1. α-cristobalite SiO$_{2}$(101) surface with 4.9 single silanol groups/nm², reaction O-SiMe(OMe)2* + H2O → O-SiMe(OH)(OMe)* + MeOH (co-reactant's ligand exchange; following O-H* + SiMe(OMe)3 → O-SiMe(OMe)2* + MeOH; the grafted Si is bonded to one O of the surface), simulation box cross-sectional area: 1.63 nm2: transition-state theory on rev-vdW-DF2//r2SCAN+rVV10 (remark: r2SCAN+rVV10 missed its lab check on barriers; a higher saddle may lie on the way) log10 of the rate of crossing the barrier in s⁻¹ (from the gas at 1 Torr, per free site, 100 °C) -5.5, log10 of the rate of crossing the barrier in s⁻¹ (from the gas at 1 Torr, per free site, 200 °C) -4.3, log10 of the rate of crossing the barrier in s⁻¹ (from the gas at 1 Torr, per free site, 300 °C) -3.5, log10 of the rate of crossing the barrier in s⁻¹ (from the gas at 1 Torr, per free site, 400 °C) -2.9, log10 of the rate constant of crossing the barrier in s⁻¹ (from the adsorbed state, 100 °C) -3.0, log10 of the rate constant of crossing the barrier in s⁻¹ (from the adsorbed state, 200 °C) -0.1